Simulation summary

N on O's site in amorphous InGaZnO4 (cooled at 270 K/ps), at an O site originally bonded to Zn at 1.93 Å, In at 2.06 Å, In at 2.13 Å by hybrid DFT (HSE06) (remark: a learned potential made the glass; not checked against measurements, and a related check on crystals missed; one site in one model) → energy of reaction of ½N₂ with the oxygen vacancy of charge 0 to give a filled site of charge -1 (Fermi level at the bottom of the conduction band, negative if energetically favourable) 1.52 eV, energy of reaction of ½N₂ with the oxygen vacancy of charge +2 to give a filled site of charge -1 (Fermi level at the bottom of the conduction band, negative if energetically favourable) 1.72 eV
single F-for-O substitution in an amorphous oxide with cation composition In:Ga:Zn = 4:1:1, threefold O site in the pristine host, with Ga at 1.82 Å and In at 2.11 and 2.17 Å by HISS (remark: a learned potential made the glass; not checked against measurements; one site in one model) → energy of reaction of ½F₂ with the oxygen vacancy of charge 0 to give a filled site of charge +1 (Fermi level at the bottom of the conduction band, negative if energetically favourable) -4.79 eV, energy of reaction of ½F₂ with the oxygen vacancy of charge +2 to give a filled site of charge +1 (Fermi level at the bottom of the conduction band, negative if energetically favourable) -4.75 eV
single F-for-O substitution in an amorphous oxide with cation composition In:Ga:Zn = 3:2:1, O site, original bond lengths Ga–O 1.88 Å, Zn–O 1.98 Å, In–O 2.36 and 2.58 Å by hybrid DFT (HSE06) (remark: a learned potential made the glass; not checked against measurements; one site in one model) → energy of reaction of ½F₂ with the oxygen vacancy of charge 0 to give a filled site of charge +1 (Fermi level at the bottom of the conduction band, negative if energetically favourable) -4.87 eV, energy of reaction of ½F₂ with the oxygen vacancy of charge +2 to give a filled site of charge +1 (Fermi level at the bottom of the conduction band, negative if energetically favourable) -4.87 eV
substitutional nitrogen impurity (N_O) in an amorphous oxide of In and Zn in the atomic ratio 1:1, threefold O site in the pristine host, with Zn at 1.96 Å and In at 2.02 and 2.14 Å by HISS (remark: a learned potential made the glass; not checked against measurements, and a related check on crystals missed; one site in one model) → energy of reaction of ½N₂ with the oxygen vacancy of charge 0 to give a filled site of charge -1 (Fermi level at the bottom of the conduction band, negative if energetically favourable) 0.78 eV, energy of reaction of ½N₂ with the oxygen vacancy of charge +2 to give a filled site of charge -1 (Fermi level at the bottom of the conduction band, negative if energetically favourable) 0.58 eV